Calculated properties

- bare W(110), MoCl5 adsorbed on a full inhibitor layer of 1,3-dimethylimidazol-2-ylidene (bound by IMe → C5H7N2* + ½ H2; 3.4 per nm²), less one molecule per cell,, 1.48 nm² cell: r²SCAN+rVV10 minimum interatomic distance between Cl of the adsorbed molecule and W of the substrate surface 2.51 Å, Mo height of the precursor above the pristine layer's top heavy atom -0.3 Å, q_Bader of the adsorbed molecule -1.62 e